DFT results

formula, case, method, remark, result
3C-silicon carbide, "molybdenum incorporated on the silicon sublattice (MoSi), 3C polytype, charge +1, spin 1/2, about D2d symmetry, nucleus: C with 4 Si at 1.88 to 1.89 Å, 3.63 Å from the atom with the most spin, mean of 4 alike", DD-PBE0 on HSE06 geometries, -, A_iso(¹³C) -0.78 MHz; ¹³C anisotropic hyperfine parameter b (A∥ = a + 2b) 0.23 MHz; N↑ − N↓ in the atom's Voronoi cell 0.000 electrons
diamond (carbon), "carbon–aluminum complex (Cᵢ–Al_{C}), charge -2, spin 1/2, about Cs symmetry, nucleus: C with 4 C at 1.50 to 1.56 Å, 2.17 Å from the atom with the most spin, mean of 2 alike", r2SCAN on HSE06 geometries, in a test radical the isotropic part was over 25% off the all-electron value, A_iso(¹³C) 45.8 MHz; ¹³C anisotropic hyperfine parameter b (A∥ = a + 2b) 3.54 MHz